DFT results

| crystal | system | method | remark | log10 of the net rate per site in s⁻¹, ignoring competing reactions (250 °C) | log10 of the net rate per site in s⁻¹, ignoring competing reactions (400 °C) | log10 of the net rate per site in s⁻¹, ignoring competing reactions (550 °C) |
|---|---|---|---|---|---|---|
| hydroxylated (0001) surface of hexagonal La2O3 with 10.0 OH groups per nm² | reaction MoCl5 → MoCl4* + Cl* at a full inhibitor layer of aniline (bound by aniline + OH* → C6H6N* + H2O; 3.3 per nm²), 1.20 nm² slab cell, gas phase at 10 Pa | transition-state theory on HSE06-D3(BJ)//r²SCAN+rVV10 | not checked against measurements; a higher saddle may lie on the way; a surface atom is drawn up, over an unknown barrier; an unconfirmed saddle; other bonds change too; the adsorbed precursor is ionized, so this holds only at about one per cell; the inhibitors move aside, over an unknown barrier; the product can fall back, so it assumes a further step that takes 1 s; the slab has a lower form; the surface has many forms, and lower ones may exist; with estimated vibrations | -4.3 | -6.4 | -7.8 |